Calculated properties

| Compound | Symmetry | Theory | Remark | Formation energy [eV/atom] |
|---|---|---|---|---|
| orthorhombic AuPbBi | No. 70 | SCAN | doubtful: it includes the strain energy of another functional's geometry | 0.00 |
| Co2NiCu | P21/m | r2SCAN meta-GGA | doubtful: it includes the strain energy of another functional's geometry | 0.08 |
| hexagonal Hf₃In | No. 194 | MACE-MPA-0 (machine-learned potential) | - | -0.13 |
| orthorhombic UAu₂ | No. 65 | r2SCAN meta-GGA | - | -0.50 |
| rhombohedral GaSiSbN₄ | No. 146 | DFT (PBEsol) | - | -0.07 |
| InB3P3As | Cm | r2SCAN meta-GGA | - | 0.05 |
| trigonal Ta₃TiC₂Pb₂ | No. 156 | rev-vdW-DF2 | doubtful: it includes the strain energy of another functional's geometry | -0.30 |
| tetragonal TaCu₂Al | No. 123 | DFT (PBEsol) | - | -0.12 |
| Sn2Zn5S7 | R3m | PET-OMAD-S (machine-learned potential) | - | -0.63 |
| rhombohedral CdGaPSe | No. 160 | vdW-DF2 | - | -0.44 |
| triclinic Au₂MgSiSeTe₃ | No. 1 | DFT-LDA | doubtful: it includes the strain energy of another functional's geometry | -0.18 |
| monoclinic IrSnTe₄ | No. 5 | DFT (PBEsol) | - | -0.22 |